| compound | symmetry | case | functional | remark | result |
|---|---|---|---|---|---|
| Ca2ScRh7P3 | I-4m2 | neutral V_{P} (4-fold site), 26-atom simulation cell | HSE12s | - | mean density of states in a window of roughly ±0.4 eV centred on EF 0.492 states/eV per atom |
| Hf6CuTe2 | - | (10-10) film, about 13 Å thick (on the ordered crystal's own axes), with Zr for the outermost Hf | HISS | - | maximum site-projected spin moment 0.745 μB |
| Ta2NbN3 | P63/mmc | neutral B interstitial, 48-atom cell, from the pure elements | DFT (PBEsol) | - | ΔEf 3.0 eV |
| MoPt2Ge3 | Pmc21 | - | PET-MAD-S 1.6 (machine-learned potential) | without LO-TO splitting | highest Γ-point phonon frequency 261 1/cm |
| YAu2Ga2 | P4/nmm | - | DFT (PBEsol) | - | average volume per atom 19 Å³ per atom |
| TiSnPt2Se8 | P3m1 | - | r2SCAN+D3(BJ) | - | mean density of states in a window of roughly ±0.4 eV centred on EF 0.194 states/eV per atom |
| Nb3S | Pm-3n | - | DFT (PBEsol) | - | average volume per atom 16 Å³ per atom |
| Ba2CuPoO6 | Fm-3m | - | MGGAC | - | mean density of states in a window of roughly ±0.4 eV centred on EF 0.260 states/eV per atom |
| (100)-oriented inverse trirutile Cr2WO6 surface | - | 9.1 Å thick film | HSE06 hybrid DFT | not the ground state | EA 5.4 eV |
| (100)-oriented YFeSi surface | P4/nmm | 8.0 Å thick film | AM05 | doubtful: it includes the strain energy of another functional's geometry | surface energy per unit area 2.0 J/m^2 |
| ScWN3 | P21/m | (010) surface, 3.5 Å film | optB88-vdW | - | EA 3.1 eV |
| In2GaAl2As5 | Imm2 | - | r2SCAN meta-GGA | - | directional harmonic mean hole mass ⟨1/mh*⟩⁻¹ 0.158 m₀ |
| FePd5 | - | (010) film, about 11 Å thick, with Ni for the outermost Pd | DFT (PBEsol) | - | total magnetic moment per atom 0.9 μB/atom |
| CaPd2GeSi | P4/nmm | neutral V_{Si}, 40-atom simulation cell | r2SCAN meta-GGA | - | mean density of states in a window of roughly ±0.4 eV centred on EF 0.432 states/eV per atom |
| MgGa2Se2Te2 | P1 | Cu substituting for Mg, 1 in 5 | PET-OMat-S+D3(BJ) (machine-learned potential) | - | substitution energy 2.0 eV |
| Sn3AsTe2 | P-1 | - | DFT (PBEsol) | - | mean density of states in a window of roughly ±0.4 eV centred on EF 0.447 states/eV per atom |